Calculated properties

| Crystal | Space group | Theory | Result |
|---|---|---|---|
| LiIn<sub>2</sub>BiI<sub>6</sub> | No. 146 | PET-MAD-S 1.6 (machine-learned potential) | G<sub>Hill</sub> 3.64 GPa; Young's modulus (Voigt–Reuss–Hill average) 9.55 GPa; second-order elastic constant C<sub>11</sub> 15.91 GPa; second-order elastic constant C<sub>12</sub> 8.80 GPa; second-order elastic constant C<sub>13</sub> 4.31 GPa; second-order elastic constant C<sub>33</sub> 11.71 GPa |
| IrTiCu<sub>6</sub> | No. 123 | PET-MAD-S 1.6 (machine-learned potential) | G<sub>Hill</sub> 54.59 GPa; Young's modulus (Voigt–Reuss–Hill average) 146.9 GPa; second-order elastic constant C<sub>11</sub> 189.7 GPa; second-order elastic constant C<sub>12</sub> 142.8 GPa; second-order elastic constant C<sub>13</sub> 141.5 GPa; second-order elastic constant C<sub>33</sub> 199.3 GPa |
| LiLuOS | No. 129 | DFT-PBEsol | G<sub>Hill</sub> 36.30 GPa; Young's modulus (Voigt–Reuss–Hill average) 94.40 GPa; second-order elastic constant C<sub>11</sub> 182.0 GPa; second-order elastic constant C<sub>12</sub> 42.41 GPa; second-order elastic constant C<sub>13</sub> 38.09 GPa |
| TiTaCu | No. 129 | EAM (force field) | G<sub>Hill</sub> 39.94 GPa; Young's modulus (Voigt–Reuss–Hill average) 106.5 GPa; second-order elastic constant C<sub>11</sub> 119.6 GPa; second-order elastic constant C<sub>12</sub> 93.77 GPa; second-order elastic constant C<sub>13</sub> 97.36 GPa; second-order elastic constant C<sub>33</sub> 152.6 GPa |
| Sc<sub>2</sub>AgCu | No. 63 | PET-OMat-S (machine-learned potential) | G<sub>Hill</sub> 28.45 GPa; Young's modulus (Voigt–Reuss–Hill average) 76.34 GPa; Hill-averaged Poisson ratio 0.342; polycrystalline P-wave velocity 4.526 km/s; speed of sound (shear waves, polycrystal) 2.220 km/s; θ<sub>D</sub> from elastic constants 279.2 K |
| Ni<sub>2</sub>AuIn | No. 123 | optPBE-vdW | G<sub>Hill</sub> 53.56 GPa; Young's modulus (Voigt–Reuss–Hill average) 142.1 GPa; second-order elastic constant C<sub>11</sub> 201.0 GPa; second-order elastic constant C<sub>12</sub> 97.48 GPa; second-order elastic constant C<sub>13</sub> 116.0 GPa; second-order elastic constant C<sub>33</sub> 169.4 GPa |
| MgAl<sub>2</sub>GeN<sub>4</sub> | No. 121 | PET-OMAD-S (machine-learned potential) | G<sub>Hill</sub> 94.36 GPa; Young's modulus (Voigt–Reuss–Hill average) 240.0 GPa; second-order elastic constant C<sub>11</sub> 258.6 GPa; second-order elastic constant C<sub>12</sub> 124.1 GPa; second-order elastic constant C<sub>13</sub> 145.8 GPa; second-order elastic constant C<sub>33</sub> 229.6 GPa |
| Zr<sub>2</sub>IrNi<sub>3</sub> | No. 166 | SevenNet-0 (machine-learned potential) | G<sub>Hill</sub> 48.79 GPa; Young's modulus (Voigt–Reuss–Hill average) 134.4 GPa; second-order elastic constant C<sub>11</sub> 267.7 GPa; second-order elastic constant C<sub>12</sub> 155.2 GPa; second-order elastic constant C<sub>13</sub> 140.9 GPa; second-order elastic constant C<sub>33</sub> 238.0 GPa |
| BiMoN<sub>3</sub> | No. 26 | DFT-PBEsol | G<sub>Hill</sub> 48.03 GPa; Young's modulus (Voigt–Reuss–Hill average) 122.9 GPa; Hill-averaged Poisson ratio 0.279; polycrystalline P-wave velocity 4.354 km/s; speed of sound (shear waves, polycrystal) 2.410 km/s |
| GaAl2P3 | C2221 | PET-OMAD-S (machine-learned potential) | G<sub>Hill</sub> 43.39 GPa; Young's modulus (Voigt–Reuss–Hill average) 110.5 GPa; Hill-averaged Poisson ratio 0.273; empirically estimated Vickers hardness 6.552 GPa; polycrystalline P-wave velocity 6.873 km/s; speed of sound (shear waves, polycrystal) 3.838 km/s |
| CdZn<sub>3</sub>Se<sub>3</sub>Te | No. 8 | PET-OMAD-S (machine-learned potential) | G<sub>Hill</sub> 22.22 GPa; Young's modulus (Voigt–Reuss–Hill average) 58.61 GPa; Γ-point frequency of the computational cell's topmost phonon branch 202.7 cm⁻¹; Hill-averaged Poisson ratio 0.319; polycrystalline P-wave velocity 3.881 km/s; speed of sound (shear waves, polycrystal) 2.000 km/s |
| CsRbMg<sub>2</sub>Cl<sub>6</sub> | No. 225 | PET-OMAD-S (machine-learned potential) | G<sub>Hill</sub> 21.22 GPa; Young's modulus (Voigt–Reuss–Hill average) 52.89 GPa; Γ-point frequency of the computational cell's topmost phonon branch 281.2 cm⁻¹; ΔE<sub>mix</sub> vs. Pm-3m RbMgCl<sub>3</sub> and Pm-3m CsMgCl<sub>3</sub> 0.889 meV/atom; Hill-averaged Poisson ratio 0.246; polycrystalline P-wave velocity 4.449 km/s |
| Mg2NF | R-3m | DFT-PBEsol | G<sub>Hill</sub> 32.39 GPa; Young's modulus (Voigt–Reuss–Hill average) 87.71 GPa; second-order elastic constant C<sub>11</sub> 252.3 GPa; second-order elastic constant C<sub>12</sub> 57.24 GPa; second-order elastic constant C<sub>13</sub> 36.06 GPa |
| CdIn2GeSbAs3 | Cm | PET-OMat-S+D3(BJ) (machine-learned potential) | G<sub>Hill</sub> 24.29 GPa; Young's modulus (Voigt–Reuss–Hill average) 63.16 GPa; Γ-point frequency of the computational cell's topmost phonon branch 249.6 cm⁻¹; ΔE<sub>mix</sub> vs. I-42m CdIn<sub>2</sub>GeAs<sub>4</sub> and I-42m CdIn<sub>2</sub>GeSb<sub>4</sub> 8.642 meV/atom; Hill-averaged Poisson ratio 0.300; polycrystalline P-wave velocity 3.911 km/s |
| BaSrScSbO6 | F-43m | DFT-PBEsol | G<sub>Hill</sub> 97.27 GPa; Young's modulus (Voigt–Reuss–Hill average) 240.9 GPa; Γ-point frequency of the computational cell's topmost phonon branch 772.8 cm⁻¹; Hill-averaged Poisson ratio 0.238; polycrystalline P-wave velocity 6.839 km/s; speed of sound (shear waves, polycrystal) 4.009 km/s |
| YPdSi<sub>2</sub> | No. 166 | MACE-MPA-0 (machine-learned potential) | G<sub>Hill</sub> 53.52 GPa; Young's modulus (Voigt–Reuss–Hill average) 140.2 GPa; second-order elastic constant C<sub>11</sub> 222.6 GPa; second-order elastic constant C<sub>12</sub> 114.3 GPa; second-order elastic constant C<sub>13</sub> 62.19 GPa; second-order elastic constant C<sub>33</sub> 198.4 GPa |
| Cd2Zn3Al | R-3m | PET-MAD-S 1.6 (machine-learned potential) | G<sub>Hill</sub> 12.70 GPa; Young's modulus (Voigt–Reuss–Hill average) 35.96 GPa; second-order elastic constant C<sub>11</sub> 110.8 GPa; second-order elastic constant C<sub>12</sub> 75.63 GPa; second-order elastic constant C<sub>13</sub> 52.47 GPa; second-order elastic constant C<sub>33</sub> 80.08 GPa |
| Y<sub>4</sub>VP<sub>2</sub>Se | No. 10 | MACE-MPA-0 (machine-learned potential) | G<sub>Hill</sub> 32.96 GPa; Young's modulus (Voigt–Reuss–Hill average) 85.56 GPa; Hill-averaged Poisson ratio 0.298; polycrystalline P-wave velocity 4.937 km/s; speed of sound (shear waves, polycrystal) 2.648 km/s; θ<sub>D</sub> from elastic constants 304.5 K |
| TaNbVN<sub>3</sub> | No. 174 | SevenNet-0 (machine-learned potential) | G<sub>Hill</sub> 55.27 GPa; Young's modulus (Voigt–Reuss–Hill average) 154.7 GPa; second-order elastic constant C<sub>11</sub> 284.5 GPa; second-order elastic constant C<sub>12</sub> 222.1 GPa; second-order elastic constant C<sub>13</sub> 216.2 GPa; second-order elastic constant C<sub>33</sub> 500.4 GPa |
| MgHg<sub>3</sub>Te<sub>4</sub> | No. 121 | DFT-PBEsol | G<sub>Hill</sub> 13.12 GPa; Young's modulus (Voigt–Reuss–Hill average) 35.50 GPa; second-order elastic constant C<sub>11</sub> 50.21 GPa; second-order elastic constant C<sub>12</sub> 35.15 GPa; second-order elastic constant C<sub>13</sub> 34.94 GPa; second-order elastic constant C<sub>33</sub> 50.52 GPa |
| Hf<sub>3</sub>SeS<sub>2</sub> | No. 63 | PET-MAD-S 1.6 (machine-learned potential) | G<sub>Hill</sub> 96.90 GPa; Young's modulus (Voigt–Reuss–Hill average) 238.9 GPa; Γ-point frequency of the computational cell's topmost phonon branch 343.5 cm⁻¹; ΔE<sub>mix</sub> vs. P63/mmc HfSe and P63/mmc HfS 17.73 meV/atom; Hill-averaged Poisson ratio 0.233; polycrystalline P-wave velocity 5.115 km/s |
| Sc2AgGa3 | P3m1 | PET-OMat-S (machine-learned potential) | G<sub>Hill</sub> 49.39 GPa; Young's modulus (Voigt–Reuss–Hill average) 122.9 GPa; second-order elastic constant C<sub>11</sub> 151.9 GPa; second-order elastic constant C<sub>12</sub> 65.17 GPa; second-order elastic constant C<sub>13</sub> 42.73 GPa; second-order elastic constant C<sub>33</sub> 124.0 GPa |
| In<sub>8</sub>N<sub>5</sub>P<sub>3</sub> | No. 156 | PET-OMat-S (machine-learned potential) | G<sub>Hill</sub> 36.10 GPa; Young's modulus (Voigt–Reuss–Hill average) 94.77 GPa; second-order elastic constant C<sub>11</sub> 130.9 GPa; second-order elastic constant C<sub>12</sub> 55.76 GPa; second-order elastic constant C<sub>13</sub> 58.95 GPa; second-order elastic constant C<sub>33</sub> 151.0 GPa |
| CaO<sub>3</sub> | No. 41 | SevenNet-0+D3(BJ) (machine-learned potential) | G<sub>Hill</sub> 25.90 GPa; Young's modulus (Voigt–Reuss–Hill average) 69.20 GPa; Hill-averaged Poisson ratio 0.336; polycrystalline P-wave velocity 5.993 km/s; speed of sound (shear waves, polycrystal) 2.981 km/s; θ<sub>D</sub> from elastic constants 428.6 K |